spinel In2MgS4 was studied in HSE06 with spin-orbit coupling where it matters, at 300 K, where its HSE06 electron DOS mass equals 0.68 mₑ.